Calculated properties

compound; symmetry; case; theory; remark; result
an extra Ni atom in organosilicate glass (SiCOH) with one methyl group to each Si; -; charge +2, Fermi level at mid-gap, mean over cells' lowest sites; PBEsol on r²SCAN geometries; "not checked against measurements; the glass is a bond-switching model"; "E_sol vs. bulk Ni 5.87 eV; solution energy relative to a free nickel atom 0.41 eV"
substitutional indium (In_Si) near the interface in an amorphous SiO2-on-InGaZnO4 stack, both layers amorphous; -; a-SiO2 side, 2.1 Å from interface 2, site with 4 O nearest neighbors; TASK; "one site in one model; includes a wider rearrangement of the stack; involves a charge at which the stack's own anions bond to each other; not converged with the cell's size; the same calculation in HSE06 missed its lab check"; Fermi level above the amorphous InGaZnO4 VBM at which charge states +1 and -1 have equal formation energy 0.08 eV
hydroxylated hexagonal La2O3(0001) surface at a coverage of 10.0 OH nm⁻²; -; "N atom (in C6H18N3Ta; bonded to 2 C and Ta; N-C 1.44 to 1.45 Å, N-Ta 2.04 Å) of the adsorbed product of the step O-H* + O-Ta(NMe2)4* → (O)2Ta(NMe2)3* + HNMe2 (earlier: Ta(NMe2)5 binds at O-H and loses NMe2 as HNMe2), surface coverage 0.83 nm⁻²"; PBEsol ΔSCF on r²SCAN+rVV10 geometries; "its lab check passed, but had no case like this; one of several forms of this termination; the surface is metastable, as it has a lower form; the product may have lower forms; a little less sure, as it converged slowly"; N 1s BE (vs. E_vac of the adsorbate-free surface, one-point calibration to experiment) 401.36 eV
amorphous In-Zn-O with In:Zn = 2:1; -; O atom (bonded to 3 In at 2.06 to 2.15 Å), pristine structure from quench run 7; HSE06 on r²SCAN geometries; "such values missed their lab check; a learned potential made the glass"; nuclear quadrupole coupling constant C_Q of ¹⁷O 4.29 MHz
TiSi2; Fddd; argon trapped by the silicon vacancy, Ar coordination: 5 Ti + 9 Si; DFT (r2SCAN); rough, from a coarse k-mesh; V_rel 9.4 Å³
freestanding monolayer 2H-WSe2 with OH2 at the Se site; -; -; hybrid DFT (HSE06); -; "charge state with the lowest formation energy at midgap EF 0.00 e; most positive thermodynamically stable charge 2 e; most negative thermodynamically stable charge 0.00 e"
an extra Ag atom in amorphous LaAlO3; -; charge 0, mean over cells' lowest sites; r²SCAN+rVV10 on r²SCAN geometries; "not checked against measurements; a learned potential made the glass"; "E_sol vs. bulk Ag 2.45 eV; solution energy relative to a free silver atom -0.72 eV"
In_W in a-W50Si20N30; -; site average; RPBE on r²SCAN geometries; "not checked against measurements; a learned potential made the glass; the glass settled further at some sites"; substitutional defect formation energy (bulk In and bulk W reservoirs) 2.08 eV
ordered PbZr0.5Ti0.5O3; R3m; interstitial silver (Ag_i), chemical potentials referenced to the elemental phases; rev-vdW-DF2 with HSE06 band edges; "a lower state may be missing; not checked against measurements"; "formation energy for EF in the middle of the band gap 2.90 eV; ground-state defect charge for EF − EV = Eg/2 1 e"
B1-phase GaN with Zn occupying 25% and Mo occupying 8.33% of cation sites; -; stress-free, Ga32Zn12Mo4N48 SQS supercell, one configuration; DFT (PBEsol); not checked against measurements; a 4.278 Å
diamond cubic Si; -; boron–selenium defect pair (BSi–SeSi), spin-polarized, total moment 0 μB at charge state +1 and 1 μB at charge state 0; HISS; such values missed their lab check; "reorganization energy in charge state +1, from the optimized geometry of charge state 0 0.03 eV; Huang–Rhys factor in charge state +1, starting from the geometry of charge state 0 1.3; effective harmonic phonon energy of the q = +1 potential energy curve in the +1/0 configuration coordinate diagram 25 meV; reorganization energy in charge state 0, from the optimized geometry of charge state +1 0.03 eV; Huang–Rhys factor in charge state 0, starting from the geometry of charge state +1 1.2; effective harmonic phonon energy of the q = 0 potential energy curve in the +1/0 configuration coordinate diagram 24 meV"
CuAl2; I4/mcm; randomly placed Ni atoms on Cu sites, 24.8 per 100 lattice sites, or 74% of the Cu sites; DFT (PBEsol); -; g(EF), electronic density of states per atom at the Fermi level 0.40 states/(eV atom)
hydroxylated monoclinic HfO2 (-111) facet with 2.3 terminal OH and 2.3 μ-OH groups per nm²; -; "C atom (in C16H40N4Ta; bonded to N and 3 C) of reacted Ta(NtBu)(NEt2)3 (turned into C16H40N4Ta (with H from the slab, on O)), surface coverage 0.57 nm⁻²"; r²SCAN on r²SCAN+rVV10 geometries; other products may be lower; "net Bader charge of the carbon atom in the ground state 0.48 e; net Bader charge of the core-ionized carbon atom, core-hole charge included -0.64 e; ΔN_Bader of the adsorbate (core-hole state minus ground state, overestimates charge transfer) 0.11"
Si32P4O74 supercell representing PSG with Si/P = 8; -; reaction Si-O + CH3OH → Si-OCH3 + H-O of one molecule with one Si-O bond, a single typical 1.62 Å bond between the attacked Si (bound to 4 O) and the leaving O (bound to 2 Si, bond angle 131°); rev-vdW-DF2 on r²SCAN+rVV10 geometries; "the same calculation in r2SCAN+rVV10 missed its lab check on reaction energies; the glass is a bond-switching model"; overall reaction energy from the free gas molecule and guest-free glass to the product (negative if downhill) 0.65 eV
beta-Si3N4; P63/m; silicon–silicon defect pair (SiN–SiN), charge +1, spin 1/2, on the N site with 3 Si at a mean 1.73 Å and the N site with 3 Si at a mean 1.73 Å, about C3 symmetry, nucleus: N with 3 Si at 1.72 Å, 6.01 Å from the atom with the most spin; PBEsol on HSE06 geometries; this charge is never the stable one; "isotropic ¹⁴N hfcc 1.00 MHz; dipolar hyperfine coupling T of ¹⁴N (A∥ = A_iso + 2T) 0.19 MHz; ¹⁴N nuclear quadrupole coupling constant -1.76 MHz; spin density integrated over the atom's Voronoi cell 0.004 electrons"
amorphous In-Ga-Zn-O (In:Ga:Zn = 3:2:1); -; O atom (neighbours Ga at 1.87 Å (which has 5 O), Zn at 2.02 Å (4 O), Zn at 2.03 Å (5 O), In at 2.20 Å (6 O)), defect-free, melt-quenched sample 1, broadened by 1 eV, energy scale aligned to the experimental peak of ZnO; r²SCAN with half a core hole; "not checked against measurements; a learned potential made the glass"; "O K-edge σ_abs at peak 1 of 2 1.21 Mb; O K-edge absorption cross section at the 2nd of 2 peaks 0.52 Mb"
clean Ir(111) surface; -; "surface Ir atom (bonded to 9 Ir, and to C of the adsorbate; 0.2 Å above the adsorbate-free surface's top heavy atom; one of 2 alike) beside reacted GaEt3 (split into C2H5Ga (on Ir) and 2 × C2H5 (on Ir)), surface coverage 0.98 nm⁻²"; PBEsol ΔSCF on r²SCAN+rVV10 geometries; "its lab check passed, but had no case like this; other products may be lower"; "Ir 4f7/2 binding energy (referenced to the Fermi level, calibrated to one measured line) 60.47 eV; iridium 4f7/2 core-electron binding energy shift (ΔCEBE) from the same level in the substrate -0.34 eV"
gaseous Ti(NHMe)(NMe2)3; -; name: tris(dimethylamido)(methylamido)titanium; G0W0@ωB97X-D3(BJ)//ωB97X-D3(BJ); not checked against measurements; "ionisation energy of occupied level 13, counted from the highest, degenerate levels grouped 15.4 eV; ionisation energy of occupied level 14, counted from the highest, degenerate levels grouped 15.6 eV; ionisation energy of occupied level 15, counted from the highest, degenerate levels grouped 19.5 eV; ionisation energy of occupied level 16, counted from the highest, degenerate levels grouped 20.9 eV; ionisation energy of occupied level 17, counted from the highest, degenerate levels grouped 22.5 eV; ionisation energy of occupied level 18, counted from the highest, degenerate levels grouped 25.9 eV"
protonolysis reaction RuF5 + CH3CH(CH3)OH → Ru(CH3CH(CH3)O)F4 + HF in the gas phase; -; -; transition-state theory with Eckart tunneling on ωB97M-V//ωB97X-D3(BJ); "this method missed its lab check on rates; in ωB97M-V at 300 °C it's limited by collisions, so only an upper bound; overstated, as the saddle lies below the reactants"; "log₁₀ of the rate coefficient in cm³ molecule⁻¹ s⁻¹ at 100 °C in the high-pressure limit -9.5; log₁₀ of the rate coefficient in cm³ molecule⁻¹ s⁻¹ at 200 °C in the high-pressure limit -9.4; log₁₀ of the rate coefficient in cm³ molecule⁻¹ s⁻¹ at 300 °C in the high-pressure limit -9.4; log₁₀ of the rate coefficient in cm³ molecule⁻¹ s⁻¹ at 400 °C in the high-pressure limit -9.4"
SiH4* dissociation into SiH3* and H* on Si-terminated TaSi2(10-12) with 7.9 preadsorbed Br atoms per nm²; -; 1.53 nm² of surface per periodic cell; r²SCAN+rVV10//rev-vdW-DF2; "the same calculation in rev-vdW-DF2 missed its lab check on clean surfaces' barriers; the layer has a lower arrangement that the search missed; the surface itself rearranges; the layer rearranges into a higher form than its reference, and a lower one may exist; may include a further rebuilding of the surface; getting through the layer probably has a higher barrier"; TS energy vs. gas-phase reactant 1.02 eV
amorphous In-Zn-O with In:Zn = 1:2; -; "In atom (bonded to 6 O; 3.61 Å from the defect) at an O vacancy (charge +2; the missing O was bonded to 1 In and 3 Zn; nearest metals Zn at 1.6 Å, Zn at 2.2 Å, Zn at 2.2 Å, In at 3.2 Å and In at 3.3 Å)"; HSE06 on r²SCAN geometries; "such values missed their lab check, which had only other elements; a learned potential made the glass; includes a lasting rearrangement of the glass"; quadrupole coupling constant C_Q of ¹¹⁵In -125 MHz
hexagonal BN; -; silicon–hydrogen defect pair (Si_B–H_i), at the measured lattice, charge +1, spin 1/2, about Cs symmetry, nucleus: N with 3 B at 1.44 to 1.45 Å, 3.63 Å from the atom with the most spin, mean of 2 alike; hybrid DFT (HSE06); this charge is never the stable one; "nitrogen-14 hyperfine interaction tensor eigenvalue closest to zero 1.68 MHz; intermediate-magnitude principal value of the ¹⁴N hyperfine tensor 1.76 MHz; A(¹⁴N) principal value (largest in magnitude) 3.21 MHz; core spin-polarisation contribution to the ¹⁴N Fermi contact term -0.32 MHz"
dissociation of adsorbed SiH3N(CH3)2 into adsorbed N(CH3)2 and SiH3 on the Co/Si-terminated CoSi(100) surface bearing 3.4 CO per nm²; -; 1.17 nm² of surface per periodic cell; harmonic transition-state theory on optB88-vdW//rev-vdW-DF2; "the same calculation in rev-vdW-DF2 missed its lab check on clean surfaces' barriers; only an estimate, as no saddle converged; may be too fast, as any rise to the separated fragments isn't counted"; common logarithm of the reaction probability per surface collision from the gas phase at 300 °C, layer blocking not included 0.0
α-AlF3(01-12) at its sixfold site; -; reaction Al* + 3 F* + 2 HNMe2(g) → Al vacancy + AlF(NMe2)2(g) + 2 HF(g) at a top Al atom (originally bonded to 6 F), 1.92 nm² cell; rev-vdW-DF2//r²SCAN+rVV10; r2SCAN+rVV10 missed its lab check on which materials etch; overall reaction energy, normalized per atom removed 6.72 eV